| formula | symmetry | system | method | remark | formation energy [eV/atom] |
|---|---|---|---|---|---|
| TiNbRu2Al4 | P-4m2 | - | LAK | doubtful: it includes the strain energy of another functional's geometry | -0.5 |
| BaPtAl | P-6m2 | - | PET-OMat-S (machine-learned potential) | - | -0.7 |
| Ruddlesden–Popper Li2SrNb2O7 | I4/mmm | - | PBEsol | - | -2.8 |
| InGaTe2 | - | atomically thin sheet | r2SCAN+D3(BJ) | - | -0.4 |
| NaAgCl2 | P4/nmm | (4,4) superlattice | PET-MAD-S 1.6+D3(BJ) (machine-learned potential) | - | -1.4 |
| TaCo2Al | P4/mmm | - | LDA | doubtful: it includes the strain energy of another functional's geometry | -0.4 |
| Y3AlC | Pm-3m | - | MS2 | doubtful: it includes the strain energy of another functional's geometry | -0.5 |
| GaB2N3 | P3m1 | - | LDA | doubtful: it includes the strain energy of another functional's geometry | -0.8 |
| VSSe | - | atomically thin sheet | PBE+D3(BJ) | doubtful | -0.7 |
| K2ClBr | R-3m | - | PBEsol+D3(BJ) | - | -2.1 |
| 3R-MoSSe | R3m | - | r2SCAN+rVV10 | - | -0.9 |
| TiSiGe2 | P-4m2 | - | PBE | - | 0.3 |